K4Te2(CO3) [Pmmn, No. 59] / HSE / calculated least direct gap 1.92 eV
MoSI [F-43m, No. 216] / HSE06 with spin-orbit coupling / excess of the least direct gap over the band gap by HSE06 with spin-orbit coupling 0.19 eV / narrowing of HSE06's band gap by spin-orbit coupling 0.06 eV
Ca4CoO5 [R-3m, No. 166] / r2SCAN+U (remark: the magnetic order is undecided) / lead of parallel spins over the best other order 0.0 meV per magnetic atom
LaIrGe3 [I4mm, No. 107] / r²SCAN / formation energy -0.77 eV per atom
NiZrWO6 [P312, No. 149] / r2SCAN+U / formation energy -2.40 eV per atom
PuVO4 [I41/a, No. 88] / r2SCAN+U / formation energy -3.03 eV per atom
SrMnO2 [P3121, No. 152] / r2SCAN+rVV10 / formation energy -2.48 eV per atom
CsCdAs [P63/mmc, No. 194], compare: structure / GGA-PBEsol / volume in PBEsol 34.02 Å³ per atom / formation energy in PBEsol -0.385 eV per atom